formula, system, functional, remark, result
isolated neutral Se–Se diatomic system, "ΔE = E_pair − ΣE_atom, lowest electronic state identified", scalar-relativistic ωB97M-V, not checked against measurements, E_int at R = 2 Å -3.001 eV
the reaction CH3CCH* → CH2CCH* + H* on Al-terminated RuAl(100), -, rev-vdW-DF2, this method missed its lab check, transition-state energy relative to the gas-phase reactant -0.18 eV